| formula | space group | theory | result |
|---|---|---|---|
| Sc2FeZn3 | R-3m | r²SCAN | plasma frequency 3.99 eV; rms Fermi velocity 3.94 ×10⁵ m/s; resistivity times mean free path 13.7 ×10⁻¹⁶ Ω m²; lowest plasma frequency 3.68 eV; highest plasma frequency 4.13 eV; resistivity times mean free path along best axis 12.7 ×10⁻¹⁶ Ω m² |
| TiTaMn2 | P4/mmm | r²SCAN | site moments (Ti) -0.36 μB; site moments (Ta) -0.24 μB; site moments (Mn) 0.74 μB |